Calculated properties

formula	symmetry	case	functional	remark	result
orthorhombic Ta2AsP	Imm2	-0.75% biaxial strain in the (001) plane	PET-MAD-S 1.6 (machine-learned potential)	-	strain energy Es 1.857 meV per atom; average in-plane normal stress (+ tensile, − compressive) -2.533 GPa
tetragonal HfZrO4	P-4m2	-	GW (G0W0 from LDA)	-	computed direct gap Eg,dir 6.266 eV
trigonal Ge2Si	P3m1	-	hybrid DFT (HSE06)	-	computed energy gap 0.61 eV
tetragonal Ba2ZrTiO6	P4mm	started as Cm	PW91	doubtful: it includes the strain energy of another functional's geometry	total energy with respect to the P4mm structure -0.04 meV per atom
trigonal InAlN2	P3m1	-1% biaxial strain in the (0001) plane	DFT-PBE	-	strain component in the direction normal to (0001) 0.630 %
orthorhombic Au2Pd2SnSb	Pmm2	-	MACE-MPA-0 (machine-learned potential)	doubtful: it relaxed to a cell whose proportions differ from the given one's by over 8%; without LO-TO splitting	maximum zone-center phonon frequency (no LO-TO splitting) 180 1/cm
CsCl-type CoFe	-	-3.6% biaxial strain in the (001) plane	DFT-PBEsol	doubtful	strain energy Es 21.32 meV per atom
GeBi2Te4	-	ultrathin sheet	DFT-PBEsol	-	average nearest-neighbour interatomic distance 3.000 Å; thickness excluding van der Waals radii 10.93 Å; lattice parameter a 4.284 Å; average nearest-neighbor distance at the 6-coordinate Ge site 2.965 Å